Computed values

formula  case  functional  remark  reaction energy from the separated reactants to the adsorbed products [eV]
a-HfO$_2$ (6.7 OH/nm²)  reaction HfCl4 → HfCl3* + Cl* at a full inhibitor layer of butanoic acid (bound by nPrCOOH + OH* → C4H7O2* + H2O; 5.0 per nm²), supercell area of 1.19 nm²  rev-vdW-DF2//r2SCAN+rVV10  not checked against measurements; in the adsorbed product the ligand only bridges to the surface; one patch of a glass that a learned potential made; other bonds change too; the inhibitors move aside, over an unknown barrier  -0.27